Simulation summary

Task: estimate the PBE result for In2Ga4As5N (Cm) (remark: doubtful: the cell and its end members may not have kept one structure).
Answer: ΔH_mix relative to InGa2N3 (Cmc21) and InGa2As3 (Cmc21) 122.6 meV/atom